Computed values

When PbBe<sub>4</sub>TiO<sub>7</sub> (F-43m) is calculated with r2SCAN, the magnetization M is 0.00 μB per atom. We ran r2SCAN+U on ScMoO<sub>2</sub> (C2/c) and found that its magnetization M is 0.00 μB per atom.